DFT results

According to harmonic transition-state theory on RPBE//rev-vdW-DF2, the reaction Mo((CH3)3CN)2(N(CH3)2)2* → Mo((CH3)3CN)2(CH3NCH2)(N(CH3)2)* + H* on Mo(110) precovered with 2.3 (CH3)3CN per nm² (1.75 nm² cell) (remark: may be too fast, as any rise to the separated fragments isn't counted; the reactant is unbound in this method, so this means little) has a log10 of the forward rate constant in s⁻¹ (200 °C) of 7.5, a log10 of the forward rate constant in s⁻¹ (300 °C) of 8.3 and a log10 of the forward rate constant in s⁻¹ (400 °C) of 9.0.

According to r2SCAN+rVV10, the reaction SiH4(g) + H* → SiH3* + H2(g) (exchange with a surface group; the molecule's Si atom gives one of its own H atoms to the leaving group, and takes the surface's) at a surface Ge atom on H-covered Ge(111) (1.25 nm² cell) has a Si-Ge distance at the transition state (a bond that the reaction forms) of 3.94 Å, a Si-H distance at the transition state (a bond that the reaction forms) of 2.68 Å, a H-H distance at the transition state (a bond that the reaction forms) of 1.14 Å, a Si-H distance at the transition state (a bond that the reaction breaks, shorter of two) of 1.52 Å, a Si-H distance at the transition state (a bond that the reaction breaks, longer of two) of 1.65 Å and a Ge-H distance at the transition state (a bond that the reaction breaks) of 1.55 Å.

At the r2SCAN-D4/SMD//B3LYP-D4 level, the aqueous cleavage of the Ge-O bond of Ge(OH)3-OSiH3 (a cluster model of SiGe's oxide) by two HF (3 further explicit waters, etchant at 1 mol/L, its parts already together, associative path) (remark: this method missed its lab check; the change with temperature is unreliable) shows a log10 of the Eyring rate per bond in s⁻¹ (80 °C, 1 mol/L of preassociated etchant) of 6.3.

According to r2SCAN+rVV10, the reaction Si-Si + H2 → Si-H + H-Si of one molecule with one Si-Si bond in hydrogenated a-Si containing 10 atomic percent hydrogen (represented by H12Si108) (mean over 3 typical bonds) (remark: this method missed its lab check on reaction energies; a learned potential made the glass; some cells of the glass have a lower form) has a reaction energy (from the free gas and the empty glass, negative if favourable) of 0.88 eV.

At the PBE0-D3(BJ)//ωB97X-D3(BJ) level, gaseous MoO2I2 (name: diiododioxomolybdenum) (remark: not checked against measurements; probably a little low, as the bonds to iodine come out too short) shows a vertical electron affinity of 2.32 eV and an anion vertical detachment energy of 3.11 eV.

At the transition-state theory with Eckart tunneling on ωB97M-V//ωB97X-D3(BJ) level, the exchange reaction TiI4(g) + TiCl4(g) → TiClI3(g) + TiCl3I(g) (remark: not checked against measurements) shows a log10 of the rate constant in cm³ molecule⁻¹ s⁻¹ (100 °C, high-pressure limit) of -17.6, a log10 of the rate constant in cm³ molecule⁻¹ s⁻¹ (200 °C, high-pressure limit) of -17.0, a log10 of the rate constant in cm³ molecule⁻¹ s⁻¹ (300 °C, high-pressure limit) of -16.7 and a log10 of the rate constant in cm³ molecule⁻¹ s⁻¹ (400 °C, high-pressure limit) of -16.4.

At the optB88-vdW on rev-vdW-DF2 geometries level, an ordered monolayer of the sulfonic acid C10H5F17O3S (R-SO3H → RSO3* + ½ H2, R = 1H,1H,2H,2H-perfluorodecyl) on bare Cu(111) (3.64 molecules per nm², 2 per cell) (remark: not checked against measurements) shows a reaction energy per molecule (from the uncoated surface and the gas, negative if favourable) of -2.35 eV.

According to ωB97X-D3(BJ), the TS of the addition channel leading to W(OH)ClF4 in the gas-phase reaction of WOF4 with HCl (singlet path) has a magnitude of the imaginary frequency of 1176 cm-1 and a total Hirshfeld charge on the first reactant's atoms of -0.06 e.

According to r2SCAN+rVV10, (Ca, Ta) co-doped anatase TiO2 (1 Ca_Ti + 2 Ta_Ti in 8 f.u.) (lowest arrangement found, stress-free, space group P1) (remark: not checked against measurements) has an effective coordination number of Ta of 5.9, a largest displacement of Ta from its ideal site of 0.18 Å, a mean bond length of Ca of 2.275 Å, a shortest bond of Ca of 2.186 Å, an effective coordination number of Ca of 5.7 and a largest displacement of Ca from its ideal site of 0.09 Å.

According to DFT-LDA, gallium- and chlorine-doped TiO2 anatase (1 Ga in place of titanium and 1 Cl in place of oxygen in 16 formula units) (lowest arrangement found, stress-free, space group P1, the ideal anatase cell's axes a ≤ b) (remark: the same calculation in r2SCAN+rVV10 missed its lab check; the cell is polar, so this may be a frozen ferroelectric's response) has a soft-mode frequency along a of 258 cm-1, a soft-mode frequency along b of 244 cm-1, a soft-mode frequency along c of 330 cm-1, a soft-mode share of the ionic permittivity along a of 0.40, a soft-mode share of the ionic permittivity along b of 0.45 and a soft-mode share of the ionic permittivity along c of 0.20.

At the HSE06 hybrid DFT level, a Fe substitutional on Hf (Fe_Hf) in ordered Hf0.5Zr0.5O2 in Pc, no. 7 (polar orthorhombic phase, Hf and Zr in alternate (001) planes, charge +2, spin 2, about C1 symmetry, nucleus: Zr with 7 O at 2.01 to 2.35 Å, 3.28 Å from the atom with the most spin) (remark: hardly checked against measurements for such a metal; a lower, rearranged state exists; the ground state is unsure; the isotropic part is numerically unsure by about 3 MHz; the isotropic part lacks core polarization) shows a principal ⁹¹Zr hyperfine value (smallest in size) of -3.07 MHz, a principal ⁹¹Zr hyperfine value (middle in size) of -3.13 MHz and a principal ⁹¹Zr hyperfine value (largest in size) of -4.87 MHz.

According to PBE0-D3(BJ), gaseous Si(NHMe)(OMe)3 has a Si-N distance (centre to ligand) of 1.693 Å, a Si-O distance (centre to ligand) of 1.627 Å, an intrinsic atomic orbital charge on the central Si of 1.75 e and a Bader charge on the central Si of 3.25 e.

According to ωB97M-V without VV10//ωB97X-D3(BJ), gaseous PCl2(OtBu) (name: (tert-butoxy)dichlorophosphine) has a dipole moment of 2.91 D.

According to RPBE//PBE0-D3(BJ), the gas-phase reaction (CH3)3CNH2 → CH3C(CH3)NH2 + CH3 has a reaction enthalpy at 298 K of 281.0 kJ/mol.

According to PBE0-D3(BJ)/SMD//B3LYP-D4, the scission of the Si-N bond of Si(NHSiH3)2(NH2)-NHSiH3 (a Si3N4 model cluster) by OH⁻ in aqueous solution (3 further explicit waters, etchant at 1 mol/L, associative path) (remark: this method missed its lab check; the change with temperature is unreliable; ωB97M-V's Si-N barriers are far below those from measured etch rates) has a log10 of the Eyring rate per bond in s⁻¹ (80 °C, 1 mol/L of etchant) of 2.7.

At the r2SCAN meta-GGA level, an O atom (bonded to 3 Ga; 2.85 Å from the defect) at an O vacancy holding one H (charge -1; as H on metal; the missing O was bonded to 3 Ga; nearest metals Ga at 1.4 Å, In at 2.1 Å, Zn at 2.4 Å, Ga at 3.3 Å and Ga at 3.4 Å) in amorphous 1:3:2 indium-gallium-zinc oxide (remark: not checked against measurements; a learned potential made the glass; metals trap two of the electrons, and in HSE06 such forms are almost never as stable as charge +1; without the cell's charged background, about 0.2 eV higher per unit of positive charge; with the core hole its sign may differ) shows an initial-state O 1s binding-energy shift (relative to its element's mean in the defect-free film) of 0.33 eV and an initial-state O 1s binding-energy shift (relative to the same atom without the defect) of -0.23 eV.